Simulation summary

We ran r2SCAN ΔSCF on r2SCAN+rVV10 geometries on a surface Ru atom (bonded to 6 Al and 4 Ru, and to Ti of the adsorbate; 0.2 Å below the adsorbate-free surface's top heavy atom) beside intact adsorbed TiCl4 on clean RuAl(110) slab (at a coverage of 1.00/nm²) (remark: its lab check passed, but had no case like this; partly dissociated, with a bond stretched by over 18%; at best metastable, as a reacted form is lower) and found that its Ru 3d5/2 relative binding energy (substrate line set to zero) is 0.45 eV, its Ru 3d5/2 BE shift from the substrate line (initial-state part only) is 0.16 eV and its final-state contribution to the Ru 3d5/2 core-level shift relative to the substrate peak is 0.29 eV.